{"compound": "intermetallic RhIn2", "space_group": "No. 225", "method": "DFT (PBEsol)", "bulk elastic modulus [GPa]": 109}
{"compound": "intermetallic HfMnIr2", "space_group": "No. 225", "method": "r2SCAN meta-GGA", "bulk elastic modulus [GPa]": 217}
{"compound": "yttrium nickel tantalum oxide (YNi2TaO6)", "space_group": "No. 146", "method": "CHGNet 0.3.0 (machine-learned potential)", "bulk elastic modulus [GPa]": 126}
{"compound": "intermetallic Fe5CoRh2", "space_group": "No. 131", "method": "MACE-MPA-0 (machine-learned potential)", "bulk elastic modulus [GPa]": 202}
{"compound": "Ta2W4C3N3", "space_group": "No. 156", "method": "HSE06 hybrid DFT", "bulk elastic modulus [GPa]": 394}
{"compound": "intermetallic Sr4AuZn3", "space_group": "No. 25", "method": "r2SCAN meta-GGA", "bulk elastic modulus [GPa]": 29}
{"compound": "VTi5ZrN7", "space_group": "R3m", "method": "SevenNet-l3i5 (machine-learned potential)", "bulk elastic modulus [GPa]": 286}
{"compound": "calcium lanthanum bismuth oxide (Ca2LaBiO6)", "space_group": "No. 12", "method": "DFT (PBEsol)", "bulk elastic modulus [GPa]": 121}
{"compound": "intermetallic VFeAu4", "space_group": "No. 65", "method": "DFT (PBEsol)", "remark": "doubtful", "bulk elastic modulus [GPa]": 166}
{"compound": "beryllium mercury sulfide (Be3HgS4)", "space_group": "No. 215", "method": "HSE06 hybrid DFT", "bulk elastic modulus [GPa]": 87}
{"compound": "Rb2PdF3Cl", "space_group": "Amm2", "system": "on the lattice of K2PdF3Cl", "method": "SevenNet-0 (machine-learned potential)", "bulk elastic modulus [GPa]": 30}
{"compound": "PbIn2SnO6", "space_group": "R-3", "method": "r2SCAN meta-GGA", "bulk elastic modulus [GPa]": 99}